Computed values

| Formula | Case | Functional | Remark | Result |
|---|---|---|---|---|
| a regular Si-Si bond with added H near the interface of Si4O5N2 on Si(001) | 1.0 Å into the Si from interface 1 | r2SCAN | one site in one model; the passivant doesn't stay bonded at the defect; this method missed its lab check | nitrogen-hydrogen bond length, charge state +1 1.036 Å; harmonic N-H stretch wavenumber, charge state +1 3139 cm⁻¹; anharmonic N–H stretch-mode frequency at charge state +1 2891 cm⁻¹; N-D stretch frequency in the harmonic approximation, charge state +1 2294 cm⁻¹; anharmonic N-D stretch wavenumber at charge state +1 2163 cm⁻¹ |
| gaseous N2H4⁺ | doublet, cation of: hydrazine | ωB97X-D3(BJ) | - | nitrogen–hydrogen bond length 1.013 Å; N–N distance 1.305 Å |
| gaseous aniline⁺ | doublet, cation of: aniline | ωB97X-D3(BJ) | - | nitrogen–hydrogen bond length 1.012 Å; nitrogen–carbon bond length 1.327 Å; shortest distance between two bonded carbon atoms 1.373 Å; bond length r_max(C–C) 1.439 Å; carbon–hydrogen bond length 1.094 Å |